Computed values

| compound | symmetry | theory | remark | result |
|---|---|---|---|---|
| LuGaO3 | R3c | GGA-PBEsol | without LO-TO splitting | ω_max(Γ) 644 cm^-1 |
| NbHfSrBaO6 | F-43m | SevenNet-l3i5 (machine-learned potential) | - | volume per atom 14.3 Å³ per atom |
| SnGe | F-43m | GGA-PBEsol | - | volume per atom 28.5 Å³ per atom |
| WP | I4_1md | GGA-PBE | - | density of electronic states g(E) within roughly 0.2 eV on either side of the Fermi level 0.551 states/eV per atom; mean Fermi speed 4.595 10⁵ m/s |